DFT results

According to r²SCAN+rVV10, the reaction Si-H + CH3OH → Si-OCH3 + H2 of one molecule with one Si-H bond in a-Si:H with C_H = 10 at.% (simulation cell: H₁₂Si₁₀₈) (at one 1.5 Å bond picked as typical, with the attacked Si bonded to H at 1.50, Si at 2.38, Si at 2.39 and Si at 2.41 Å, and the leaving H to 1 Si, with the molecule beside it, before it reacts) (remark: a learned potential made the glass) has a d(Si–H) between the attacked and leaving atoms of 1.50 angstrom, an interatomic distance from the attacked Si center to the O of the reacting molecule of 5.46 angstrom, a distance of the transferred hydrogen atom from the molecule's oxygen atom of 0.97 angstrom and a separation between the leaving and transferred hydrogen atoms of 4.17 angstrom.